DFT results

DFT (r2SCAN) predicts that the (10-10) surface of PtNi2Al3 (space group P-3m1) (3.6 Å film) has a mean distance to the nearest neighbour of 2.394 Å, a distance between the film's outermost nuclei of 2.426 Å and a shortest distance between two atoms of 2.282 Å.
DFT (PBEsol) gives a (110) film of Pd8Te (about 12 Å thick, with Cu for the outermost Pd) a mean distance to the nearest neighbour of 2.601 Å, a height between the outermost atoms of 9.465 Å and a distance from a replaced site to the nearest atom of the rest of the film of 2.527 Å.
DFT (r2SCAN) gives As2 Ca1 Cu2(11-20) surface (space group P-3m1) (8.0 Å thick film) a mean distance to the nearest neighbour of 2.475 Å, a distance between the film's outermost nuclei of 6.098 Å and a shortest distance between two atoms of 2.322 Å.
DFT (r2SCAN) gives Ni1 Si1(100) surface (space group Pmmn) (5.9 Å thick film) a mean distance to the nearest neighbour of 2.290 Å, a distance between the film's outermost nuclei of 4.307 Å and a shortest distance between two atoms of 2.252 Å.
DFT (PBEsol) gives C1 Cr2 Sc2 Si2(100) surface (space group C2/m) (4.2 Å thick film) a mean distance to the nearest neighbour of 2.142 Å, a distance between the film's outermost nuclei of 3.358 Å and a shortest distance between two atoms of 1.823 Å.
DFT (r2SCAN) predicts that Ga3 In1 P3 Sb1(11-20) surface (space group P3m1) (4.0 Å thick film) has a mean distance to the nearest neighbour of 2.353 Å, a distance between the film's outermost nuclei of 2.944 Å and a shortest distance between two atoms of 2.282 Å.
DFT (PBEsol) predicts that Ce1 Cl1 Te1(001) surface (space group P4/nmm) (8.1 Å thick film) has a mean distance to the nearest neighbour of 3.056 Å, a distance between the film's outermost nuclei of 6.056 Å and a shortest distance between two atoms of 2.933 Å.
hybrid DFT (HSE06) predicts that Br5 Na2 Tl3(100) surface (space group C2/m) (12.7 Å thick film) has a mean distance to the nearest neighbour of 3.009 Å, a distance between the film's outermost nuclei of 11.55 Å and a shortest distance between two atoms of 2.840 Å.
DFT (r2SCAN) predicts that the (110) surface of SrAg3Ga2 (space group C2/m) (8.2 Å film) has a mean distance to the nearest neighbour of 2.693 Å, a distance between the film's outermost nuclei of 7.715 Å and a shortest distance between two atoms of 2.490 Å.
DFT (r2SCAN) predicts that Ba2 Ca1 Sr6(100) surface (space group C2/m) (6.2 Å thick film) has a mean distance to the nearest neighbour of 4.163 Å, a distance between the film's outermost nuclei of 4.394 Å and a shortest distance between two atoms of 4.017 Å.
hybrid DFT (HSE06) gives As4 Be1 Ge2 Zn1(100) surface (space group I-4) (8.3 Å thick film) a mean distance to the nearest neighbour of 2.352 Å, a distance between the film's outermost nuclei of 8.576 Å and a shortest distance between two atoms of 2.219 Å.
DFT (r2SCAN) predicts that Al1 Fe1(001) surface (space group Imma) (12.2 Å thick film) has a mean distance to the nearest neighbour of 2.470 Å, a distance between the film's outermost nuclei of 10.40 Å and a shortest distance between two atoms of 2.377 Å.
DFT (r2SCAN) predicts that F6 Hg1 Na1 Rb2(100) surface (space group I4/m) (6.1 Å thick film) has a mean distance to the nearest neighbour of 2.208 Å, a distance between the film's outermost nuclei of 5.440 Å and a shortest distance between two atoms of 2.045 Å.
DFT (r2SCAN) gives Ga2 Hf6 Pd1(10-10) surface (space group P-62m) (13.5 Å thick film) a mean distance to the nearest neighbour of 2.798 Å, a distance between the film's outermost nuclei of 12.07 Å and a shortest distance between two atoms of 2.673 Å.
DFT (r2SCAN) gives Co1 Fe1 Zn1(110) surface (space group I4mm) (10.1 Å thick film) a mean distance to the nearest neighbour of 2.391 Å, a distance between the film's outermost nuclei of 8.582 Å and a shortest distance between two atoms of 2.282 Å.
DFT (r2SCAN) gives Mo1 Ni2 Si3(11-20) surface (space group R3m) (3.7 Å thick film) a mean distance to the nearest neighbour of 2.256 Å, a distance between the film's outermost nuclei of 2.356 Å and a shortest distance between two atoms of 2.206 Å.
DFT (r2SCAN) predicts that Mn1 Nb1 Ru1 Ti1(110) surface (space group F-43m) (6.5 Å thick film) (remark: doubtful) has a mean distance to the nearest neighbour of 2.607 Å, a distance between the film's outermost nuclei of 4.491 Å and a shortest distance between two atoms of 2.518 Å.
DFT (r2SCAN) gives C2 Ti2 V1(001) surface (space group C2/m) (16.6 Å thick film) a mean distance to the nearest neighbour of 1.990 Å, a distance between the film's outermost nuclei of 15.25 Å and a shortest distance between two atoms of 1.807 Å.
DFT (r2SCAN) gives Au3 Ti1 Zn2(110) surface (space group P4/mmm) (4.3 Å thick film) a mean distance to the nearest neighbour of 2.681 Å, a distance between the film's outermost nuclei of 2.480 Å and a shortest distance between two atoms of 2.653 Å.
DFT (r2SCAN) predicts that La5 P4 Sb1(100) surface (space group C2/m) (18.6 Å thick film) has a mean distance to the nearest neighbour of 2.936 Å, a distance between the film's outermost nuclei of 17.14 Å and a shortest distance between two atoms of 2.738 Å.
DFT (r2SCAN) predicts that C2 Ti1 V1(11-20) surface (space group P6_3/mmc) (6.0 Å thick film) has a mean distance to the nearest neighbour of 1.888 Å, a distance between the film's outermost nuclei of 4.619 Å and a shortest distance between two atoms of 1.545 Å.
DFT (r2SCAN) predicts that Al3 Zn1(110) surface (space group P4/mmm) (10.0 Å thick film) has a mean distance to the nearest neighbour of 2.755 Å, a distance between the film's outermost nuclei of 8.133 Å and a shortest distance between two atoms of 2.705 Å.
DFT (r2SCAN) predicts that the (001) surface of SrLaCo (space group Cmcm) (9.8 Å film) has a mean distance to the nearest neighbour of 2.778 Å, a distance between the film's outermost nuclei of 8.646 Å and a shortest distance between two atoms of 2.332 Å.
hybrid DFT (HSE06) predicts that Nb1 O4 Sc1(010) surface (space group C2/c) (15.7 Å thick film) has a mean distance to the nearest neighbour of 1.914 Å, a distance between the film's outermost nuclei of 15.34 Å and a shortest distance between two atoms of 1.839 Å.
DFT (r2SCAN) predicts that the (11-20) surface of La2Al2Se (space group R-3m) (8.7 Å film) has a mean distance to the nearest neighbour of 2.848 Å, a distance between the film's outermost nuclei of 6.732 Å and a shortest distance between two atoms of 2.569 Å.
DFT (r2SCAN) gives the (101) surface of tetragonal TlS (space group I4/mcm) (7.7 Å film) a mean distance to the nearest neighbour of 2.581 Å, a distance between the film's outermost nuclei of 6.263 Å and a shortest distance between two atoms of 2.359 Å.
DFT (r2SCAN) gives Al1 Co1 Cu5(11-20) surface (space group R3m) (5.1 Å thick film) a mean distance to the nearest neighbour of 2.424 Å, a distance between the film's outermost nuclei of 4.251 Å and a shortest distance between two atoms of 2.297 Å.
DFT (PBEsol) gives a (100) film of Zr2Nb (about 8 Å thick, with V for the outermost Nb) a mean distance to the nearest neighbour of 2.819 Å, a height between the outermost atoms of 6.441 Å and a distance from a replaced site to the nearest atom of the rest of the film of 2.490 Å.
hybrid DFT (HSE06) gives Br3 Hg1 Rb1(001) surface (space group C2/m) (10.2 Å thick film) a mean distance to the nearest neighbour of 2.785 Å, a distance between the film's outermost nuclei of 8.059 Å and a shortest distance between two atoms of 2.556 Å.
DFT (r2SCAN) predicts that Rh3 Ru1(100) surface (space group I4/mmm) (3.8 Å thick film) has a mean distance to the nearest neighbour of 2.533 Å, a distance between the film's outermost nuclei of 2.152 Å and a shortest distance between two atoms of 2.507 Å.
r2SCAN+rVV10 predicts that an isolated sheet of Cr1 Nb1 S5 (space group P2_1/m) (1-layer slab) has a mean distance to the nearest neighbour of 2.287 Å, a height between the outermost atoms of 7.276 Å, a lattice constant a of 3.382 Å and a lattice constant b of 9.836 Å.
DFT (r2SCAN) gives Al1 Co4 W1(10-10) surface (space group P-3m1) (8.0 Å thick film) a mean distance to the nearest neighbour of 2.394 Å, a distance between the film's outermost nuclei of 6.953 Å and a shortest distance between two atoms of 2.264 Å.